First-principles data

r²SCAN + a Boltzmann-Landauer line model gives a polycrystalline bcc Mo interconnect line with a 0.5 nm nonconducting liner (trench twice as deep as wide, 295 K, diffuse walls, grains as long as the conductor is wide) (remark: not checked against measurements; some of the line model's inputs missed their lab checks; the grain boundaries' resistance may not be converged) a normalized line resistance R/L for a 8 nm trench width of 2300 Ω/μm, a normalized line resistance R/L for a 10 nm trench width of 1180 Ω/μm, a normalized line resistance R/L for a 15 nm trench width of 367 Ω/μm, a normalized line resistance R/L for a 20 nm trench width of 167 Ω/μm and a normalized line resistance R/L for a 50 nm trench width of 16.5 Ω/μm.

PBE0-D3(BJ)//ωB97X-D3(BJ) predicts that the gas-phase dissociative ionization e⁻ + AlMe2(NHtBu) → AlMe(NHtBu)⁺ + CH3 + 2 e⁻ (remark: not checked against measurements) has a 0 K thermochemical limit for the reaction of 9.25 eV.